DFT results

LC-ωPBE-D3(BJ)/SMD//B3LYP-D4 gives the aqueous oxidation of the Ge-Si bond of Ge(SiH3)F2-SiH3 (a cluster model of SiGe) by H2O2 (3 further explicit waters, etchant at 1 mol/L, multistep oxidation) (remark: this method missed its lab check; the change with temperature is unreliable; ωB97M-V's barriers for Ge and SiGe are far above those from measured etch rates) a log10 k (Eyring, per bond, k in s⁻¹, 80 °C, 1 M etchant) of -4.9. r²SCAN-D4/SMD//B3LYP-D4 gives oxidation by aqueous HO2⁻ of the Si–H bond in silicon modeled as a SiH2(SiH3)–H cluster (3 further explicit waters, etchant at 1 mol/L, multistep oxidation) (remark: this method missed its lab check; the change with temperature is unreliable) a log10 k (Eyring, per bond, k in s⁻¹, 80 °C, 1 M etchant) of 5.9. ωB97M-V/C-PCM//B3LYP-D4 gives the attack of HCl(aq) that breaks the Si–N bond of Si(NH2)3-NH2 (a cluster representing silicon nitride) (3 further explicit waters, etchant at 1 mol/L, its parts already together, direct path with no adduct) (remark: this method missed its lab check; the change with temperature is unreliable; a lower path may exist; ωB97M-V's Si-N barriers are far below those from measured etch rates) a log10 of the pseudo-first-order Eyring rate constant per bond in s⁻¹ at 80 °C and 1 mol/L preassociated etchant of 4.2. DLPNO-CCSD(T)/CBS//B3LYP-D4 plus ωB97M-V/SMD solvation predicts that the aqueous cleavage of the Si-C bond of Si(OH)2F-CH3 (a cluster model of a low-k organosilicate) by HF2⁻ (3 further explicit waters, etchant at 1 mol/L, direct path with no adduct) (remark: this method missed its lab check; the change with temperature is unreliable) has a log10 k (Eyring, per bond, k in s⁻¹, 80 °C, 1 M etchant) of -10.8. r²SCAN-D4/SMD//B3LYP-D4 predicts that the wet-etch step in which HCl in water breaks the Y-O bond of the Y2O3 cluster model Y(OH)F(H2O)-OY(OH)2(H2O) (3 further explicit waters, etchant at 1 mol/L, its parts already together, a path on which the metal first binds the new group) (remark: this method missed its lab check; the change with temperature is unreliable; the metal has fewer neighbors than in many solids, so may react far more easily than its film; the metal may hold too few waters; ωB97M-V's barriers on metals are below measured ones; forms with a further bridge, which can be much lower, were left out) has a log10 of the pseudo-first-order Eyring rate constant per bond in s⁻¹ at 80 °C and 1 mol/L preassociated etchant of 6.4. ωB97M-V/C-PCM//B3LYP-D4 predicts that the oxidation of the Si–Si bond in the silicon cluster model SiH(SiH3)F–SiH3 by aqueous peracetic acid (3 further explicit waters, etchant at 1 mol/L, multistep oxidation) (remark: this method missed its lab check; the change with temperature is unreliable) has a log10 k (Eyring, per bond, k in s⁻¹, 80 °C, 1 M etchant) of -2.1. ωB97M-V/C-PCM//B3LYP-D4 gives the aqueous cleavage of the Si-N bond of Si(NH2)2(OH)-N(SiH3)2 (a cluster model of silicon nitride) by H3PO4 (3 further explicit waters, etchant at 1 mol/L, associative path) (remark: this method missed its lab check; the change with temperature is unreliable; probably overstates the barrier, as another protonated group would leave first; ωB97M-V's Si-N barriers are far below those from measured etch rates) a log10 k (Eyring, per bond, k in s⁻¹, 80 °C, 1 M etchant) of 5.4 and a log10 k (Eyring, per bond, k in s⁻¹, 160 °C, 1 M etchant) of 6.8. DLPNO-CCSD(T)/CBS//B3LYP-D4 plus ωB97M-V/SMD solvation gives Si–O bond cleavage in Si(OH)F2-OSiH3 (a cluster model of SiO2) by HF2⁻ in aqueous solution (no further explicit waters, etchant at 1 mol/L, associative path) (remark: this method missed its lab check; the change with temperature is unreliable; with so few waters the separated reactants lie too high, so the etchant seems too reactive) a log10 k (Eyring, per bond, k in s⁻¹, 80 °C, 1 M etchant) of 5.4. PBE0-D3(BJ)/SMD//B3LYP-D4 predicts that the scission of the Si–O bond in the borosilicate glass model cluster Si(OH)3-OB(OH)2 by aqueous OH⁻ (3 further explicit waters, etchant at 1 mol/L, associative path) (remark: this method missed its lab check; the change with temperature is unreliable) has a log10 k (Eyring, per bond, k in s⁻¹, 80 °C, 1 M etchant) of 3.8. PBE0-D3(BJ)/SMD//B3LYP-D4 predicts that silicon–hydrogen bond cleavage by the HF2⁻ ion in water for silicon modeled as a Si(SiH3)(OH)2-H cluster (3 further explicit waters, etchant at 1 mol/L, associative path) (remark: this method missed its lab check; the change with temperature is unreliable) has a log10 k (Eyring, per bond, k in s⁻¹, 80 °C, 1 M etchant) of 3.9. PBE0-D3(BJ)/SMD//B3LYP-D4 predicts that Si-Si bond cleavage in Si(OH)3-SiH2OH (a cluster model of silicon) by HF in aqueous solution (3 further explicit waters, etchant at 1 mol/L, associative path) (remark: this method missed its lab check; the change with temperature is unreliable) has a log10 k (Eyring, per bond, k in s⁻¹, 80 °C, 1 M etchant) of -0.8. r²SCAN-D4/SMD//B3LYP-D4 predicts that the attack of HCl(aq) that breaks the Si–N bond of Si(OH)3-N(SiH3)2 (a cluster representing silicon nitride) (3 further explicit waters, etchant at 1 mol/L, its parts already together, direct path with no adduct) (remark: this method missed its lab check; the change with temperature is unreliable; ωB97M-V's Si-N barriers are far below those from measured etch rates) has a log10 of the pseudo-first-order Eyring rate constant per bond in s⁻¹ at 80 °C and 1 mol/L preassociated etchant of 2.0.